Simulation summary

With r2SCAN, we obtain for a neutral As-on-Ga antisite (site 1 of 2) in In4Ga2PAs5 (space group Pm) (24-atom cell) a calculated gap between filled and empty levels of 0.000 eV. Calculations on the (100) surface of AgIn2PSe2 (space group I-4m2) (4.2 Å film) with PBEsol yield a surface energy of 0.4 J/m². Calculations on the TiFeSi(010) surface (space group #62) (3.9 Å film) with PBEsol+DMFT yield a largest lasting moment of a d shell in the paramagnet of 0.437 μB, a largest instantaneous moment of a d shell of 1.798 μB and a mass enhancement of the quasiparticles of 1.424. Calculations on As on the S site (As_S) (site 2 of 3) in NaAlP2S6 (space group #43) (1 in 24) with HSE06 yield a lattice constant a of 8.291 Å, a lattice constant b of 11.10 Å, a lattice constant c of 20.93 Å, a mean distance from the doped site to its nearest neighbour of 2.271 Å and a change in volume per atom of 0.560 %. With vdW-DF-cx, we obtain for the CaSbO4(110) surface (space group #2) (11.4 Å film) an ionization potential of 6.2 eV. With PET-OMat-S (machine-learned potential), we obtain for neutral Se on the Mo site (Se_Mo) (site 3 of 4) in ordered MoSe1.25Te0.75 (space group #6) (24-atom cell, from the pure elements) (remark: doubtful: it includes the strain energy of another functional's geometry) a defect formation energy of 4.0 eV. Calculations on the HfMoSi(10-10) surface (space group #189) (6.1 Å film) with r2SCAN yield a density of states within about 0.2 eV of the Fermi level of 0.886 states/eV per atom. With PBEsol, we obtain for Pd2AuIn2 (space group #127) a volume of 18 Å³ per atom. With r2SCAN, we obtain for the (010) surface of Y6Au5Sn (space group Cmmm) (22.8 Å film) a calculated band gap of 0.0 eV. With optB86b-vdW, we obtain for HfZr5GaSb2 (space group #38) (remark: doubtful: it includes the strain energy of another functional's geometry) an energy of mixing from Hf6GaSb2 and Zr6GaSb2 in the P-62m structure of -14.16 meV/atom. Calculations on Zr4CN3 (space group #164) with HISS yield a calculated band gap of 0.0 eV. With r2SCAN, we obtain for ZrTi2VS8 (space group #2) a density of states within about 0.4 eV of the Fermi level of 0.269 states/eV per atom, a spin polarisation near the Fermi level of 78.17 % and a largest spin moment on one atom of 1.214 μB.